Simulation summary

At the r2SCAN+rVV10 level, Rb3NbBr8 in P63mc shows an average atomic basin volume of rubidium from Bader analysis of 29.4 Å^3, an average atomic basin volume of niobium from Bader analysis of 12.2 Å^3 and an average atomic basin volume of bromine from Bader analysis of 38.6 Å^3.

At the r2SCAN level, the lanthanum nickel silicide La2Ni5Si3 in Ibam, orthorhombic shows an average atomic basin volume of lanthanum from Bader analysis of 19.7 Å^3, an average atomic basin volume of nickel from Bader analysis of 14.8 Å^3 and an average atomic basin volume of silicon from Bader analysis of 15.4 Å^3.

At the r2SCAN level, NaWSbO6 in Imma, orthorhombic shows an average atomic basin volume of sodium from Bader analysis of 9.8 Å^3, an average atomic basin volume of tungsten from Bader analysis of 8.5 Å^3, an average atomic basin volume of antimony from Bader analysis of 8.7 Å^3 and an average atomic basin volume of oxygen from Bader analysis of 15.2 Å^3.

According to r2SCAN+rVV10, Tl2TiSb2Se6 in C2/m, monoclinic has an average atomic basin volume of thallium from Bader analysis of 31.0 Å^3, an average atomic basin volume of titanium from Bader analysis of 10.2 Å^3, an average atomic basin volume of antimony from Bader analysis of 21.3 Å^3 and an average atomic basin volume of selenium from Bader analysis of 31.8 Å^3.

At the r2SCAN level, TiW2Ru5B2 in P4/mbm shows an average atomic basin volume of titanium from Bader analysis of 8.5 Å^3, an average atomic basin volume of tungsten from Bader analysis of 14.2 Å^3, an average atomic basin volume of ruthenium from Bader analysis of 15.1 Å^3 and an average atomic basin volume of boron from Bader analysis of 6.7 Å^3.

At the r2SCAN level, FeNiRhZn in F-43m shows an average atomic basin volume of iron from Bader analysis of 10.6 Å^3, an average atomic basin volume of nickel from Bader analysis of 12.1 Å^3, an average atomic basin volume of rhodium from Bader analysis of 16.6 Å^3 and an average atomic basin volume of zinc from Bader analysis of 10.8 Å^3.

At the r2SCAN level, the thallium iridium fluoride Tl2IrF6 in I4/mmm, tetragonal shows an average atomic basin volume of thallium from Bader analysis of 27.8 Å^3, an average atomic basin volume of iridium from Bader analysis of 11.7 Å^3 and an average atomic basin volume of fluorine from Bader analysis of 14.7 Å^3.

At the r2SCAN+U level, CsFe(SO4)2 in P-3m1, trigonal shows an average atomic basin volume of cesium from Bader analysis of 35.7 Å^3, an average atomic basin volume of iron from Bader analysis of 7.4 Å^3, an average atomic basin volume of sulfur from Bader analysis of 3.5 Å^3 and an average atomic basin volume of oxygen from Bader analysis of 16.3 Å^3.